Simulation summary

Fe2WCSn in P4/mmm | PBEsol (remark: doubtful) | MAE (positive for easy axis): 0.258 meV/atom | volumetric magnetocrystalline anisotropy K_mc (positive for easy axis, negative for easy plane): 3.260 MJ/m³